Compound & Method & Remark & Result \\
\hline
Ti51Hf26Nb18Al5 amorphous alloy & r2SCAN & a learned potential made the glass; some cells are partly ordered; this method failed its lab check & total thermal conductivity (100 K) 1.83 W/(m K); total thermal conductivity (150 K) 2.60 W/(m K); total thermal conductivity (200 K) 3.34 W/(m K); total thermal conductivity (250 K) 4.08 W/(m K); total thermal conductivity (400 K) 6.33 W/(m K); total thermal conductivity (500 K) 7.87 W/(m K) \\
amorphous C60Si31H9 at 2.423 g/cm³ & r²SCAN+rVV10 & a learned potential made the glass & pressure -0.7 GPa \\